Computed values

According to r2SCAN0+SOC, In2Al5Sb7 [R3m] has a calculated minimum direct band gap of 1.885 eV.
At the HSE06 hybrid DFT level, TaZnNi [P63/mmc, #194] shows a V/N of 14.0 Å^3/atom.
According to PBEsol+D3(BJ), InGa2PSb2 [P3m1, #156] (remark: doubtful: it includes the strain energy of another functional's geometry) has an E_f of -0.02 eV atom⁻¹.
According to r2SCAN meta-GGA, BaSrLaTaO6 [Cm, #8] has an average electronic part of the relative permittivity of 4.214 and a long-wavelength index of refraction (isotropic average) of 2.053.
At the r2SCAN meta-GGA level, dinickel boride [I4/mcm, #140] (-2.4% [001] uniaxial strain) (remark: without LO-TO splitting) shows a highest Γ-point phonon frequency of 496 cm⁻¹.
According to PBEsol+SOC, InMnSn [P4/nmm, #129] has a magnetization M of 1.09 μ_B/atom.
According to r2SCAN meta-GGA, KAs4O6I [P6/mmm] (remark: without LO-TO splitting) has a highest Γ-point phonon frequency of 795 cm⁻¹.
According to HISS+SOC, Ca4GeTe5 [I4] has a V/N of 31.8 Å^3/atom.
At the DFT (PBEsol) level, Al6P5As [P3m1] (at 1.5 GPa) (remark: without LO-TO splitting) shows a highest Γ-point phonon frequency of 481 cm⁻¹.
At the SevenNet-0 (machine-learned potential) level, K2NaAgF6 [Fm-3m] (remark: doubtful: the cell is unstable against strain in DFT) shows a compression modulus of 35 GPa.
At the r2SCAN meta-GGA level, AgScGeO4 [I-4] (remark: without LO-TO splitting) shows a highest Γ-point phonon frequency of 823 cm⁻¹.
According to PET-MAD-S 1.6 (machine-learned potential), Zr2ZnAl [I4/mmm, #139] has a second-order elastic constant C44 of 86.87 GPa, a Hill-averaged Poisson ratio of 0.302, an aggregate compressional wave velocity VP of 5.191 km s⁻¹, a polycrystalline shear wave velocity of 2.767 km s⁻¹ and a Debye temperature (elastic) of 346.5 K.
At the optB86b-vdW level, Pd3Ag [I4/mmm, #139] shows a calculated band gap of 0.00 eV.
According to r2SCAN meta-GGA, TlAlCl2F4 [C2/m, #12] has a V/N of 16.1 Å^3/atom.
According to r2SCAN+SOC, Ta3Sn2PbSe6 [P-62m, #189] has a calculated band gap of 0.00 eV.
At the DFT (PBEsol) level, Ti3Sn [I4/mmm] shows a calculated band gap of 0.00 eV.
At the r2SCAN meta-GGA level, CaCdVO4 [Cm, #8] shows a magnetization M of 0.14 μ_B/atom.
According to DFT (PBEsol), ordered Ga0.2Al0.8As0.8Sb0.2 [Imm2, #44] has an electron effective mass m* of 0.13 m₀.
At the DFT-LDA level, tetradymite-type Bi2Te2Se [R-3m] (-3% uniaxial strain along [1-100]) shows a total energy per atom referenced to zero strain of 5.284 meV/atom and an applied uniaxial stress (σ > 0 for tension) of -1.781 GPa.
According to DFT (PBEsol), ZrAu [P4/nmm, #129] has an E_f of -0.58 eV atom⁻¹.
According to HSE06 hybrid DFT, FrYSe2 [R-3m] (-0.8% uniaxial strain along [11-20]) (remark: without LO-TO splitting) has a highest Γ-point phonon frequency of 204 cm⁻¹.
At the DFT (PBEsol) level, Sr2Ag2AsPO8 [Amm2, #38] (-1% [010] uniaxial strain) shows a static k value of 10.7.
According to vdW-DF, MgGaScSe2Te2 [C2, #5] (keeping the MgGaAlSe2Te2 lattice) has a calculated band gap of 1.07 eV.
According to DFT (PBEsol), HfZrIn [P4/nmm, #129] ((110) biaxial strain, ε = -2.4%) has a DOS within ~0.2 eV of EF of 0.874 states/eV per atom, a total energy per atom referenced to zero strain of 20.10 meV/atom and a ⟨σ∥⟩ (tension positive) of -6.367 GPa.